Computed values

1. Ga2SSe2 (C2/m), on the lattice of Sc2SSe2: TASK average electron effective mass 0.46 mₑ
2. NaLiB2C2 (P-6m2): MS2 (remark: doubtful) average electron effective mass 1.17 mₑ